Calculated properties

compound, functional, remark, formation energy [eV]
fourfold-coordinated vacancy adjacent to Ti and Y in HfO2 at Δμ(O) = −4.15 eV, hybrid DFT (HSE06), Fermi level 2 eV below the conduction edge, 2.54